First-principles data

| compound | space group | system | method | remark | result |
|---|---|---|---|---|---|
| thortveitite-type Cu2As2O7 | - | - | r2SCAN | not the ground state | largest spin moment on one atom 0.709 μB |
| rutile VO2 | P4_2/mnm | [001], [110] shear strain component = +0.75% | PBE | - | mean distance to the nearest neighbour 1.923 Å; shortest distance from V to its first shell of neighbours 1.921 Å; longest distance from V to its first shell of neighbours 1.946 Å |
| VZr3SSe7 | P3m1 | - | PBE+D3(BJ) | - | formation energy -1.18 eV/atom |
| BaAl2ZrO6 | R32 | - | HSE06@PBE | - | calculated smallest direct gap 5.067 eV |